{"formula": "AuSiP", "sg": "R3m", "xc": "r2SCAN, of the electrons alone, at long wavelengths", "Δn": 0.127, "RI": 3.537}
{"formula": "Mo1 O6 Te1 Zn1", "sg": "P21212, No. 18", "xc": "r2SCAN, of the electrons alone, at long wavelengths", "Δn": 0.287, "RI": 2.138}